Formula  Space group  Case  Theory  Result
CdI2-type H2ZnO2  -  two-dimensional (2D) nanosheet, 3 layers thick  r2SCAN+D3(BJ)  E_vac − E_CBM 0.97 eV
ordered In0.5Ga0.5P  Pmn2_1, #31  (100) surface plane, 8.1-Å-thick slab  DFT (PBE)  surface energy γ 0.51 J/m²